With r²SCAN, we obtain for a Cd dopant on an Al site in AlTa₂C (#194) (remark: not checked against measurements) a solution energy (against bulk Cd and bulk Al) of 1.11 eV.
Calculations on an extra Fe atom in amorphous Al2O3 (charge +3, Fermi level at mid-gap, mean over cells' lowest sites) with DD-PBE0 on r²SCAN geometries (remark: not checked against measurements; a learned potential made the glass; the glass settled further in some cells) yield a solution energy (against a free Fe atom) of -2.67 eV.
With r²SCAN, we obtain for a Fe dopant on a Nb site in Al₃Nb (#139) (rich limits set by the pure elements or spontaneous vacancies, ignoring other compounds) (remark: not checked against measurements) a solution energy (Nb-rich, Fe from bulk Fe) of 1.68 eV and a solution energy (Al-rich, Fe from bulk Fe) of -0.24 eV.
With RPBE on rescaled r²SCAN geometries, we obtain for the V_Mo–B complex in MoN (#62) (B next to 3 N, including the vacancy's formation, B taken from B2H6 with release of H2, removed Mo referred to the pure element) (remark: not checked against measurements; the defect's cell may have distorted, which slightly raises its energy) a solution energy (without zero-point energy) of 1.62 eV and a solution energy (with zero-point energy from r2SCAN) of 1.34 eV.
Calculations on an In atom inserted into amorphous Ti₃₈B₂₅N₃₇ (relaxed from the largest voids, mean over sites) with RPBE on r²SCAN geometries (remark: not checked against measurements; a learned potential made the glass) yield a solution energy (against bulk In) of 2.31 eV.
Calculations on a Be interstitial in WN (#221) with RPBE on r²SCAN geometries (remark: not checked against measurements) yield a solution energy (against bulk Be) of -0.75 eV.
Calculations on a Rh dopant on a Zr site in ZrN (#225) with RPBE on r²SCAN geometries (remark: not checked against measurements) yield a solution energy (against bulk Rh and bulk Zr) of 4.12 eV.
Calculations on a substitutional Fe atom in Ag (#225) with optB86b-vdW on r²SCAN geometries (remark: not checked against measurements) yield a solution energy (against bulk Fe) of 1.38 eV.